At the DFT-r2SCAN level, Zr3RhIr2Zn3 (space group #189) shows a lightness (L*) of 75, a CIELAB a* (+ red, − green) of 0.00, a b* value of -6 and a chroma (C*ab) of 6. At the r2SCAN+rVV10 level, Tl2Pu2TiS6 (space group #12) shows a modulus of the Pu atomic spin moment with SO coupling of 4.46 μB, a modulus of the Ti atomic spin moment with SO coupling of 0.21 μB and a net μ_spin (SOC) of 9.70 μB per formula unit. According to r2SCAN+rVV10, NaRuCl6 (space group #166) has a shortest Ru–Cl distance of 2.30 angstrom and a shortest Na–Cl distance of 2.92 angstrom. At the DFT-r2SCAN level, FeMoN2 (space group #194) shows a maximum spin moment within an atomic sphere of 3.35 μB, an avg. spin splitting (VBM − 1 eV to VBM) of 0.034 eV, an average spin splitting within 1 eV above the conduction band minimum of 0.016 eV, a maximal spin polarization P of the charge current of 0.0 % and an energy by which the best altermagnetic configuration is favored over the best non-altermagnetic one of 11 meV per magnetic atom. At the DFT-r2SCAN level, LaOTeS2 (space group #129) shows a plasma frequency of 5.92 eV, a √⟨v_F²⟩ of 13.8 ×10⁵ m/s, a figure of merit ρ0λ of 19.3 ×10⁻¹⁶ Ω m², a lowest plasma frequency ωp of 0.24 eV, a largest principal value of ωp of 7.25 eV and a best-axis ρλ of 12.9 ×10⁻¹⁶ Ω m². At the r2SCAN shifted to the HSE06 gap level, BaY2TiN4 (space group #63) shows a calculated energy difference ΔE (absorption onset minus band gap) of 0.40 eV, a photon energy at which the direct absorption coefficient reaches 10 μm⁻¹ of 2.95 eV, a direct contribution to the absorption coefficient at 589 nm of 0.00 per μm and a maximum theoretical PV efficiency for a 0.5-micrometer-thick absorber (direct absorption only) of 9.6 %. At the DFT-r2SCAN level, Nb14WPd (space group #65) shows a niobium 4d density of states at the Fermi energy per eV per niobium atom of 0.87, a tungsten 5d density of states at the Fermi energy per eV per tungsten atom of 0.48 and a palladium 4d density of states at the Fermi energy per eV per palladium atom of 0.25. According to DFT-r2SCAN, Li3Ce3InS8 (space group #166) has an E_f of -1.77 eV per atom.